A germanium dopant on a nitrogen site in hexagonal gallium nitride (charge +1, spin 1, about C3v symmetry, nucleus: Ga with 3 N at 1.94 Å and 1 Ge at 2.26 Å, 2.26 Å from the atom with the most spin) was studied in HSE06 (remark: the isotropic part lacks core polarization), where its gallium-69 hyperfine parameter along the principal axis of weakest coupling equals -56.4 MHz, its gallium-69 hyperfine parameter along the principal axis of second-strongest coupling equals -56.4 MHz and its principal value of A(⁶⁹Ga) with the greatest magnitude equals -62.2 MHz.